compound, case, theory, remark, result
amorphous SiO2 with 1.4 free OH per nm², "ligand transfer O* + TiF4 → O-TiF3* + F*, which hands F to a top Si atom (originally bonded to 4 O), 1.45 nm² cell", ωB97M-V//r²SCAN+rVV10, "not checked against measurements; one patch of a glass that a learned potential made; the site is in a strained three-membered ring; the surface is metastable, as it has a lower form", binding energy of the reactant on the surface before reaction (negative if bound) -0.94 eV; product energy with respect to the separated reactants -1.97 eV
otherwise H-saturated Si(110), "reaction Ga(CH3)3(g) → Ga(CH3)2* + CH3* (dissociative adsorption) at two top atoms that surface each other across a trough (bare Si and bare Si), 1.25 nm² supercell", HSE06-D3(BJ)//r²SCAN+rVV10, not checked against measurements, "pre-reaction adsorption energy, negative when bound -0.55 eV; E_rxn (product vs. separated reactants) -3.01 eV"
"clean Si(001)-2×1, with its top layer of Ge", "reaction SiH2Cl2(g) → SiH2Cl* + Cl* (dissociative adsorption; the two halves go to facing atoms of two dimer rows) at whichever two nearby dimer atoms give the lowest path (bare Ge and bare Ge), 2.36 nm² cell", HSE06-D3(BJ)//r²SCAN+rVV10, not checked against measurements, "pre-reaction adsorption energy, negative when bound -0.62 eV; E_rxn (product vs. separated reactants) -1.30 eV; E_rxn at the most stable site found (product vs. separated reactants) -1.76 eV"